First-principles data

HSE06-D3//r²SCAN+rVV10 gives F2 on clean β-Ga2O3(010) (coverage 0.73 per nm², reacted: split into 2 × F (on Ga), 1 F-F bond opened) (remark: not checked against measurements; its spin isn't that in which it was relaxed; the program warned about an electronic state; the gap nearly closes, so it's sensitive to the cell and method; the surface is metastable, as it has a lower form) a reactive adsorption energy relative to the gas-phase molecule (negative = exothermic) of -4.73 eV.